Computed values

titanium tin oxide Ti2SnO6 (#46) by MACE-MPA-0 (machine-learned potential) (remark: without LO-TO splitting) => highest zone-center phonon frequency 863 cm⁻¹